Co8VY3 [R-3m] was studied in DFT (r2SCAN), where its formation energy equals 0.0 eV per atom. Ni2Zr2Sc [C2/m] was studied in DFT (r2SCAN), where its formation energy equals -0.4 eV per atom. Within DFT (r2SCAN), Nb15MgC8 [Cm] (ISPIN = 1) is found to have a formation energy of -0.5 eV per atom. Pr2WN4 [Fddd] was studied in DFT (r2SCAN), where its formation energy equals -1.3 eV per atom.